Simulation summary

HgBiAs [No. 160] / r2SCAN+rVV10 / mean imaginary part of the interband dielectric function from 800 to 2500 nm: 10
Fe5Si3 [No. 55] / r2SCAN / ΔEf: -0.2 eV atom⁻¹ [measured: Fe5Si3 (P63/mcm): formation enthalpy -245 kJ/mol (298 K)]